Calculated properties

Within vdW-DF2, ZrCl4(ads) on clean Pt(111) (coverage 0.94 per nm², intact) is found to have a shortest adsorbate–surface Zr–Pt distance of 2.77 Å.